compound, functional, relative energy of the PbFCl-type structure [meV/atom]
SnRhNb half-Heusler, r²SCAN, 237